Calculated properties

Ni25RhPd5AuGe30BAs (Pm) by DFT (r2SCAN) -> ρ_calc 8.55 g/cm3, energy above the convex hull of competing phases 47 meV atom⁻¹, cohesive energy 4.49 eV/atom, DOS(E_F) 0.29 per eV per atom